Within MGGAC, 3R-ScAgO$_2$ is found to have a calculated smallest direct gap of 3.240 eV.

Within TASK, the (100) surface of HgTlCl [P4/nmm] (8.7 Å film) is found to have a calculated smallest direct gap of 3.453 eV.